First-principles data

The (100) surface plane of AgCu2Al2 (P4/mbm) (d_slab = 10.7 Å) was studied in PBEsol+D3, where its DOS within ~0.2 eV of EF equals 0.239 states/eV per atom.
The point defect Cu_i⁰ in InAl4As4Sb (R3m) (40 atoms per supercell) was studied in SCAN0 (remark: doubtful), where its total spin magnetic moment of the cell equals 0.250 μB and its maximum site-projected spin moment equals 0.044 μB.